First-principles data

Cs2PbZn2Se3S [Cm] | r2SCAN | hole mass (harmonic mean over directions) 1.037 m_e
magnesium zinc cadmium sulfide Mg<sub>4</sub>ZnCdS<sub>6</sub> [#12] | r2SCAN | hole mass (harmonic mean over directions) 0.805 m_e | shear modulus (Hill average) 47.76 GPa | Young's modulus (Hill average) 120.0 GPa | Poisson's ratio (Hill average) 0.257 | longitudinal speed of sound in a polycrystal 6.352 km/s
BaCaOS [#186] | r2SCAN+D3(BJ)-ATM (remark: doubtful) | hole mass (harmonic mean over directions) 2.927 m_e
silver bismuth gallium oxide Ag<sub>2</sub>BiGaO<sub>4</sub> [#164] | MS-B86bl | hole mass (harmonic mean over directions) 1.679 m_e
Cs<sub>2</sub>KRbCa<sub>4</sub>Sb<sub>4</sub> [#107] | r2SCAN (remark: doubtful) | hole mass (harmonic mean over directions) 3.036 m_e
K<sub>2</sub>CdGeSe<sub>4</sub> [#82] | rev-vdW-DF2 | hole mass (harmonic mean over directions) 0.592 m_e
zirconium titanium tin carbide ZrTiSn<sub>2</sub>C<sub>4</sub> [#156] | optB86b-vdW | hole mass (harmonic mean over directions) 0.506 m_e
CsTlCu<sub>2</sub>BrCl<sub>3</sub> [#1] | PBEsol | hole mass (harmonic mean over directions) 2.195 m_e | shear modulus (Hill average) 3.61 GPa | Young's modulus (Hill average) 9.65 GPa | highest zone-centre vibration of the computed cell 393.5 cm⁻¹ | energy of mixing from CsTlCu2Cl4 and CsTlCu2Br4 in the I222 structure -1.326 meV/atom | Poisson's ratio (Hill average) 0.335